Simulation summary

## ZnPtO<sub>3</sub> (R3c, #161)
r²SCAN results
shear modulus: 85 GPa
Young's modulus of elasticity: 225 GPa